DFT results

Formula, Symmetry, Functional, Result
AlCrV2O8, C2/m, "HSE06, on the structure from r²SCAN+U, of the electrons alone, at long wavelengths", linear birefringence 0.079; n 2.038
rhombohedral FeCuLa₂O₆ (101̄4) surface, No. 148, r²SCAN, surface energy σ 1.07 J m-2